PBEsol ΔSCF on r2SCAN+rVV10 geometries run on adsorbate-free Cu (111) facet, Ge atom (in Br2Ge; bonded to 2 Br, and to 3 Cu of the surface) of reacted GeBr4 (split into Br2Ge (on Cu) and 2 × Br (on Cu)), adsorbate coverage of 1.14 per nm² (remark: not checked against measurements; a 3p hole stands in for the 3d one; other products may be lower) finished: shift in Ge 3d5/2 core ionisation energy (binding energy plus adsorbate-free surface work function) relative to germanium attached to 4 Br in GeBr4 gas = -4.11 eV
PBEsol ΔSCF on r2SCAN+rVV10 geometries run on p(2×2)-O/Ir(111) (0.25 ML, fcc hollow), Ge atom (in ClGe; bonded to Cl, and to 3 Ir of the surface) of reacted GeCl4 (split into ClGe (on Ir) and 3 × Cl (on Ir)), adsorbate coverage of 0.98 per nm² (remark: not checked against measurements; a 3p hole stands in for the 3d one; other products may be lower) finished: shift in Ge 3d5/2 core ionisation energy (binding energy plus adsorbate-free surface work function) relative to germanium attached to 4 Cl in GeCl4 gas = -3.90 eV
PBEsol ΔSCF on r2SCAN+rVV10 geometries run on bare NiSi (010) substrate (Pnma axes, b < a, c), Ge atom (bonded to 3 H, and to 2 Ni of the surface) of intact adsorbed GeH4, adsorbate coverage of 0.89 per nm² (remark: not checked against measurements; the thin slab distorts; the surface is metastable, as it has a lower form; partly dissociated, with a bond stretched by over 18%; a 3p hole stands in for the 3d one; at best metastable, as a reacted form is lower) finished: shift in Ge 3d5/2 core ionisation energy (binding energy plus adsorbate-free surface work function) relative to germanium attached to 4 H in GeH4 gas = -2.22 eV
r2SCAN ΔSCF on r2SCAN+rVV10 geometries run on adsorbate-free Ru (0001) facet, Ge atom (in ClGe; bonded to Cl, and to 3 Ru of the surface) of reacted GeCl4 (split into ClGe (on Ru) and 3 × Cl (on Ru)), adsorbate coverage of 0.99 per nm² (remark: not checked against measurements; a 3p hole stands in for the 3d one; other products may be lower) finished: shift in Ge 3d5/2 core ionisation energy (binding energy plus adsorbate-free surface work function) relative to germanium attached to 4 Cl in GeCl4 gas = -5.49 eV, initial-state (IS) shift of the Ge 3d5/2 core-electron binding energy from that of Ge attached to 4 Cl in gaseous GeCl4, corrected by adding the adsorbate-free surface's work function = -2.21 eV, core-hole screening part of ΔE_B(Ge 3d5/2) relative to Ge coordinated by 4 Cl in GeCl4(g), with the adsorbate-free work function Φ added = -3.28 eV